Simulation summary

rev-vdW-DF2 gives a two-dimensional (2D) nanosheet of monoclinic PbSnS2 (P21/m, No. 11) (3 layers) a mean distance to the nearest neighbour of 2.674 Å, a height between the outermost atoms of 14.45 Å and a mean spacing of the layers of 5.780 Å.
PET-OMat-S (machine-learned potential) predicts that a P dopant on a Te site (P_Te) (6-fold site) in a sheet of Bi2Te3 (1 in 21) has a substitution energy of 1.19 eV.
Measurements on FePd3 (Pm-3m) find a = 3.851 Å (cP4, L1_2 type). DFT-PBE predicts that L12 FePd3 (Pm-3m) has a lattice constant a of 3.888 Å.
DFT-PBEsol gives the (010) surface of Al6P2As3Sb (Cm) (18.2 Å film) an ionization energy of 5.12 eV.
DFT (r2SCAN) predicts that rhombohedral MnZn4Se5(11-20) (R3m, No. 160) (4.1 Å film) has a largest spin moment on one atom of 4.306 μB.
DFT-PBE predicts that the (010) surface of SnGe2C3 (Imm2) (10.0 Å film, hydrogen-capped) has an electron affinity of 2.34 eV.
DFT-PBE gives tetragonal Nb5Sb4(001) (I4/m, No. 87) (3.6 Å film) a surface energy of 1.43 J/m².
SevenNet-l3i5 (machine-learned potential) gives a neutral P vacancy (V_P) in trigonal CsSbP2O8 (P-3, No. 147) (36-atom cell, from the pure elements) a formation energy of 10.86 eV.
revTPSS predicts that a N dopant on an O site (N_O) (site 1 of 2) in tetragonal Rb3TaO8 (I-42m, No. 121) (1 in 16) (remark: doubtful: it includes the strain energy of another functional's geometry) has a substitution energy of 2.75 eV.
DFT (r2SCAN) predicts that tetragonal Mg2HgZnO4 (P4/mmm, No. 123) has a density of states within about 0.4 eV of the Fermi level of 0.072 states/eV per atom.
As measured, ZnGa2O4 (Fd-3m) has a = 8.32 Å (spinel) and a density of 6.17 g/cm³ (spinel, single crystal). DFT-PBEsol predicts that spinel ZnGa2O4 has a lattice constant a of 8.352 Å, a density of 6.130 g/cm³, a mean distance to the nearest neighbour of 1.980 Å and a mean distance from Zn to its 4 nearest neighbours of 1.973 Å.
r2SCAN+rVV10 predicts that a neutral S interstitial in Sn2S3Se (Ima2) (24-atom cell) has a computed widest gap near the Fermi level of 0.391 eV and a computed gap between filled and empty levels of 0.391 eV.
PBE+D3(BJ) predicts that orthorhombic AuCuSn2 (Pnnm, No. 58) (remark: doubtful: it includes the strain energy of another functional's geometry) has a formation energy of -0.11 eV per atom.
DFT-PBEsol predicts that orthorhombic Pt2GeSi (Pmma, No. 51) has a volume of 15.1 Å³ per atom.
optB88-vdW predicts that orthorhombic MgSiN2(010) (Pna21, No. 33) (9.7 Å film) has an ionization energy of 5.59 eV.
DFT-PBEsol predicts that trigonal RuAl2(10-10) (P-3m1, No. 164) (14.8 Å film) has a mean distance to the nearest neighbour of 2.509 Å, a distance between the film's outermost nuclei of 13.76 Å and a shortest distance between two atoms of 2.462 Å.
DFT-PBEsol predicts that orthorhombic Co2Ni3(001) (Immm, No. 71) (18.4 Å film) has a work function of 4.49 eV.
DFT-PBEsol gives orthorhombic In2PAs (Pmn21, No. 31) a computed band gap of 0.00 eV.
r2SCAN+D3(BJ) predicts that orthorhombic Be2ZnCdSe3Te (Pmm2, No. 25) has a formation energy of -0.69 eV per atom.
PET-OMat-S+D3(BJ) (machine-learned potential) gives monoclinic Cd2ZnS3(100) (C2, No. 5) (6.0 Å film) a surface energy of 0.61 J/m².
DFT-PBEsol predicts that the (100) surface of K2Au3 (Immm) (9.7 Å film) has a surface energy of 0.44 J/m².
PET-MAD-S 1.6 (machine-learned potential) predicts that tetragonal Li3PS4(100) (I-42m, No. 121) (5.5 Å film) has a surface energy of 0.51 J/m².
mBJ gives a Nb dopant on a Zr site (Nb_Zr) in t-ZrO2 (1 in 8) a net spin moment of the cell of 1 μB and a largest spin moment on one atom of 0.900 μB.
WC gives the (010) surface of HfCoNiSi2 (C2/m) (5.5 Å film) a density of states within about 0.2 eV of the Fermi level of 0.914 states/eV per atom.